Calculated properties

| crystal | symmetry | case | theory | remark | result |
|---|---|---|---|---|---|
| Sc4InGaN2 | P-6m2 | - | DFT (LDA) | doubtful: it includes the strain energy of another functional's geometry | enthalpy of formation -1.5 eV atom⁻¹ |
| LaAuO2 | R-3m | +0.5% isotropic strain within the (0001) plane | MACE-MPA-0 (machine-learned potential) | without LO-TO splitting | highest Γ-point phonon frequency 588 cm⁻¹ |